Calculated properties

formula & functional & remark & thermochemical reaction threshold ΔE(0 K) [eV] \\
\hline
polar dissociation of an isolated NiOBr molecule to NiBr⁺ and O⁻ by electron impact & B2GP-PLYP-D3(BJ)//ωB97X-D3(BJ) & not checked against measurements; a ground state's spin is unsure & 10.68 \\